Simulation summary

compound & case & theory & remark & initial-state O 1s binding-energy shift (relative to its element's mean in the defect-free film) [eV] & initial-state O 1s binding-energy shift (relative to the same atom without the defect) [eV] \\
\hline
a-InGaZnO (In:Ga:Zn = 4:1:1) & O atom (bonded to 2 In and 1 Ga; to 3 In and 1 Ga without the defect; 3.19 Å from the defect) at interstitial H (charge -1; as H on metal; nearest metals In at 1.8 Å, In at 2.5 Å, In at 2.9 Å, Zn at 3.3 Å and Zn at 3.5 Å) & DFT (r2SCAN) & not checked against measurements; a learned potential made the glass; usually not the lowest form at this charge; includes a lasting rearrangement of the glass; without the cell's charged background, about 0.2 eV higher per unit of positive charge; with the core hole its sign may differ & -0.40 & 0.06 \\
a-InGaZnO$_4$ at a low density of 5.24 g/cm³ & O atom (bonded to 3 In and 1 Zn; 2.67 Å from the defect) at interstitial H (charge -1; as H on metal; nearest metals In at 1.8 Å, In at 1.9 Å, Zn at 2.6 Å, Ga at 2.8 Å and In at 3.4 Å) & DFT (r2SCAN) & not checked against measurements; a learned potential made the glass; usually not the lowest form at this charge; includes a lasting rearrangement of the glass; without the cell's charged background, about 0.2 eV higher per unit of positive charge; with the core hole its sign may differ & -0.18 & 0.04 \\
a-InGaZnO (In:Ga:Zn = 10:1:1) & O atom (bonded to 4 In; 3.77 Å from the defect) at interstitial H (charge -1; as a hydroxyl; nearest metals In at 2.4 Å, In at 2.5 Å, In at 2.5 Å, In at 2.6 Å and In at 3.1 Å) & DFT (r2SCAN) & not checked against measurements; a learned potential made the glass; it may ionize in a larger cell; metals trap two of the electrons, and in HSE06 such forms are almost never as stable as charge +1; includes a lasting rearrangement of the glass; without the cell's charged background, about 0.2 eV higher per unit of positive charge; with the core hole its sign may differ & 0.07 & 0.11 \\
a-InGaZnO (In:Ga:Zn = 1:3:6) & O atom (bonded to 1 In, 1 Ga and 2 Zn; 2.95 Å from the defect) at interstitial H (charge -1; as H on metal; nearest metals Ga at 1.6 Å, Zn at 2.0 Å, Zn at 2.1 Å, Zn at 3.2 Å and Zn at 3.3 Å) & DFT (r2SCAN) & not checked against measurements; a learned potential made the glass; usually not the lowest form at this charge; without the cell's charged background, about 0.2 eV higher per unit of positive charge; with the core hole its sign may differ & 0.22 & 0.02 \\
a-InGaZnO (In:Ga:Zn = 1:1:4) & O atom (bonded to 2 In and 2 Zn; 3.20 Å from the defect) at interstitial H (charge -1; as H on metal; nearest metals Zn at 1.6 Å, Zn at 1.9 Å, Zn at 2.6 Å, Zn at 2.8 Å and Zn at 2.9 Å) & DFT (r2SCAN) & not checked against measurements; a learned potential made the glass; usually not the lowest form at this charge; includes a lasting rearrangement of the glass; without the cell's charged background, about 0.2 eV higher per unit of positive charge; with the core hole its sign may differ & 0.13 & -0.01 \\
a-In$_2$O$_3$ & O atom (bonded to 3 In; 3.64 Å from the defect) at an O vacancy holding two H (charge 0; as two H on metals; the missing O was bonded to 4 In; nearest metals In at 2.0 Å, In at 2.1 Å, In at 2.9 Å, In at 3.2 Å and In at 3.6 Å) & DFT (r2SCAN) & not checked against measurements; a learned potential made the glass; the structure isn't a minimum in HSE06; with the core hole its sign may differ & -0.36 & -0.32 \\
a-InGaZnO (In:Ga:Zn = 3:1:2) & O atom (bonded to 3 In and 2 Zn; to 3 In and 1 Zn without the defect; 2.85 Å from the defect) at an O vacancy holding one H (charge -1; as H on metal; the missing O was bonded to 3 In and 1 Zn; nearest metals Zn at 1.7 Å, In at 2.1 Å, In at 2.4 Å, In at 2.5 Å and In at 3.5 Å) & DFT (r2SCAN) & not checked against measurements; a learned potential made the glass; it may ionize in a larger cell; metals trap two of the electrons, and in HSE06 such forms are almost never as stable as charge +1; without the cell's charged background, about 0.2 eV higher per unit of positive charge; with the core hole its sign may differ & -0.61 & -0.05 \\
a-InGaZnO (In:Ga:Zn = 4:2:3) & O atom (neighbours Zn at 1.95 Å (which has 5 O), In at 2.04 Å (5 O), In at 2.12 Å (6 O); 2.78 Å from the defect) at an O vacancy (charge 0; the missing O was bonded to 4 In; nearest metals In at 2.2 Å, In at 2.2 Å, In at 2.4 Å, In at 2.4 Å and In at 3.1 Å) & DFT (r2SCAN) & not checked against measurements; a learned potential made the glass; with the core hole its sign may differ & -0.75 & -0.47 \\
amorphous In-Ga-Zn oxide (In:Ga:Zn = 2:1:1) & O atom (bonded to 1 In, 1 Ga and 1 Zn; 2.84 Å from the defect) at an O vacancy (charge 0; the missing O was bonded to 1 In, 1 Ga and 1 Zn; nearest metals Ga at 1.5 Å, In at 1.7 Å, Zn at 2.0 Å, Ga at 3.1 Å and Zn at 3.5 Å) & DFT (r2SCAN) & not checked against measurements; a learned potential made the glass; with the core hole its sign may differ & 0.33 & 0.13 \\
amorphous In-Ga oxide (In:Ga = 1:1) & O atom (bonded to 1 In and 2 Ga; 3.88 Å from the defect) at interstitial H (charge +1; as a hydroxyl; nearest metals Ga at 2.4 Å, In at 2.7 Å, Ga at 3.0 Å, Ga at 3.0 Å and In at 3.1 Å) & DFT (r2SCAN) & not checked against measurements; a learned potential made the glass; without the cell's charged background, about 0.2 eV higher per unit of positive charge; with the core hole its sign may differ & 0.21 & 0.41 \\
a-InGaZnO (In:Ga:Zn = 3:1:1) & O atom (bonded to 2 In and 1 Ga; 3.03 Å from the defect) at interstitial H (charge -1; as a hydroxyl; nearest metals In at 2.6 Å, In at 2.6 Å, In at 3.2 Å, Ga at 3.3 Å and Zn at 3.7 Å) & DFT (r2SCAN) & not checked against measurements; a learned potential made the glass; metals trap two of the electrons, and in HSE06 such forms are almost never as stable as charge +1; without the cell's charged background, about 0.2 eV higher per unit of positive charge; with the core hole its sign may differ & -0.29 & -0.43 \\
a-InGaZnO (In:Ga:Zn = 1:1:2) & O atom (bonded to 1 Ga and 2 Zn; 3.55 Å from the defect) at an O vacancy holding one H (charge +1; as H on metal; the missing O was bonded to 2 Ga and 1 Zn; nearest metals Ga at 1.8 Å, Ga at 2.1 Å, Ga at 3.2 Å, Zn at 3.4 Å and Zn at 3.4 Å) & DFT (r2SCAN) & not checked against measurements; a learned potential made the glass; includes a lasting rearrangement of the glass; without the cell's charged background, about 0.2 eV higher per unit of positive charge; with the core hole its sign may differ & -0.62 & -0.04 \\